| formula | symmetry | system | method | effective mass of electrons [m0] |
|---|---|---|---|---|
| O8S2Sn | #12 | 2 GPa | rev-vdW-DF2 | 0.72 |